Simulation summary

A Ta_Zr-H_i pair in baddeleyite (zirconium(IV) oxide) (charge -1, spin 1/2, about C1 symmetry, nucleus: Ta with 1 H at 1.81 Å and 7 O at 2.07 to 2.32 Å, part of the defect and with the most spin) was studied in r2SCAN on HSE06 geometries (remark: transition-metal guests' couplings missed their lab check; the orbital term is left out, and may be large; the isotropic part lacks core polarization; in a test radical the isotropic part was over 25% off the all-electron value), where its axial ¹⁸¹Ta hyperfine coupling b (A∥ = a + 2b) equals -52.6 MHz. Within DD-PBE0 on HSE06 geometries, Ta on Al's site in wurtzite AlN in P63mc (charge -1, spin 3/2, about Cs symmetry, nucleus: Ta with 5 N at 2.08 to 2.79 Å, part of the defect and with the most spin) (remark: transition-metal guests' couplings missed their lab check; sensitive to the k-mesh; rough, as it's sensitive to the k-mesh; the orbital term is left out, and may be large; the isotropic part lacks core polarization) is found to have an axial ¹⁸¹Ta hyperfine coupling b (A∥ = a + 2b) of 28.3 MHz.